Simulation summary

- Ca3CdF8 (space group No. 221): r2SCAN electron effective mass 0.60 m_e
- VCoAs (space group No. 62): r2SCAN electron effective mass 3.00 m_e